Simulation summary

Compound; Space group; Case; Method; Remark; Result
Ir; Fm3̄m, #225; suspended (100)-oriented film, 1.16 nm in thickness,, 6-layer slab at 300 K, current in the [011] direction; DFT (r2SCAN); not checked against measurements; "ballistic conductance per unit width at E − E_F = -0.2 eV 26.4 G₀/nm; ballistic conductance per unit width at E − E_F = -0.1 eV 25.7 G₀/nm; ballistic conductance per unit width at E − E_F = +0.1 eV 24.3 G₀/nm; ballistic conductance per unit width at E − E_F = +0.2 eV 23.8 G₀/nm"
MoP; P-6m2; free-standing 1.68 nm thick (10-10) film, 12 atomic layers, unlike faces with the top one P-terminated, 300 K, current along [1-210]; PBEsol + non-self-consistent spin-orbit coupling on rescaled r2SCAN geometries; not checked against measurements; "Sharvin conductance per unit width 11.4 G₀/nm; Sharvin conductance per unit cross section G_Sh/A 0.529 ×10¹⁵ S/m²; ballistic conductance per area normalized to the bulk value 0.843; ratio of electrical conductivity to that of the bulk for a common constant relaxation time 0.595"
Mo; Im-3m; free-standing 1.12 nm thick (110) film, 5 atomic layers, with 7.1 Cl atoms/nm² adsorbed in an ordered layer on the top face, 300 K, current along [1-1-1]; RPBE on rescaled r2SCAN geometries; "not checked against measurements; the adsorbed atoms are so close that they probably repel and overlap"; "Sharvin conductance per unit width 13.9 G₀/nm; Sharvin conductance per unit cross section G_Sh/A 0.963 ×10¹⁵ S/m²; ballistic conductance per area normalized to the bulk value 0.788; ratio of electrical conductivity to that of the bulk for a common constant relaxation time 0.546; ballistic conductance ratio G/G_clean (same crystallographic direction) 0.709"
W; Im-3m; free-standing 1.12 nm thick (110) film, 5 atomic layers, 300 K, current along [1-1-1]; DFT (r2SCAN); not checked against measurements; "Sharvin conductance per unit width 16.4 G₀/nm; Sharvin conductance per unit cross section G_Sh/A 1.13 ×10¹⁵ S/m²; ballistic conductance per area normalized to the bulk value 1.36; ratio of electrical conductivity to that of the bulk for a common constant relaxation time 1.04"